Calculated properties

crystal & system & theory & remark & dissociation energy at 0 K [eV] \\
\hline
gas-phase dissociation TiF4(PMe3)⁺ (in loosely held pieces) → TiF3(PMe3) + F⁺ & - & ωB97M-V//ωB97X-D3(BJ) & not checked against measurements & 14.67 \\
the gas-phase dissociation Te(SH)⁺ → Te⁺ + SH & - & ωB97M-V//ωB97X-D3(BJ) & not checked against measurements; a ground state's spin is unsure & 2.72 \\
gas-phase dissociation SnMe3(CH2Ph)⁺ → SnMe2(CH2Ph)⁺ + CH3 & - & ωB97M-V//ωB97X-D3(BJ) & not checked against measurements & 1.53 \\
unimolecular dissociation pathway TiF(OH)$_{2}$⁻ → OH⁻ + TiF(OH) in vacuum & - & ωB97M-V//ωB97X-D3(BJ) & not checked against measurements & 3.81 \\
gas-phase dissociation Nb(NtBu)H3⁺ (rearranged) → Nb(NtBu)H2 + H⁺ & - & ωB97M-V//ωB97X-D3(BJ) & not checked against measurements & 9.02 \\
gas-phase dissociation NHEt⁻ → MeCH=NH + H⁻ & parent molecule: ethylaminyl radical & ωB97M-V//ωB97X-D3(BJ) & not checked against measurements & 0.88 \\
gas-phase dissociation In(O)Me⁺ → InMe⁺ + O & - & ωB97M-V//ωB97X-D3(BJ) & not checked against measurements & 2.30 \\
the gas-phase dissociation LaCp2⁻ → LaCp + Cp⁻ & - & ωB97M-V//ωB97X-D3(BJ) & not checked against measurements; a ground state's spin is unsure; spin-contaminated & 2.85 \\
gas-phase dissociation RhCp(CO)2⁺ → Rh(CO)2⁺ + Cp & - & ωB97M-V//ωB97X-D3(BJ) & not checked against measurements; a ground state's spin is unsure & 4.11 \\
gas-phase dissociation Ta(O)Me⁻ → TaMe⁻ + O & - & ωB97M-V//ωB97X-D3(BJ) & not checked against measurements & 8.57 \\
gas-phase dissociation GaH(NEtMe)⁻ → GaH⁻ + NEtMe & - & ωB97M-V//ωB97X-D3(BJ) & not checked against measurements & 2.82 \\
gas-phase dissociation ZnEt(OSiH3)⁺ → Zn(OSiH3) + C2H5⁺ & - & ωB97M-V//ωB97X-D3(BJ) & not checked against measurements & 1.54 \\
Mn(OH)⁺ + OH dissociation channel of isolated Mn(OH)$_{2}$⁺ & - & ωB97M-V//ωB97X-D3(BJ) & not checked against measurements & 2.50 \\
formation of the F⁺ fragment ion from gaseous POF$_{3}$⁺ by neutral loss of POF$_{2}$ & - & ωB97M-V//ωB97X-D3(BJ) & not checked against measurements & 11.09 \\
dissociation of gas-phase SiF$_{2}$Cl$_{2}$⁺ into SiFCl$_{2}$⁺ and F & - & ωB97M-V//ωB97X-D3(BJ) & not checked against measurements & 2.89 \\
the gas-phase dissociation RhCp(C2Me2)(CO)⁻ (rearranged) → Rh(C2Me2)(CO) + Cp⁻ & C2Me2: 2-butyne & ωB97M-V//ωB97X-D3(BJ) & not checked against measurements & 1.66 \\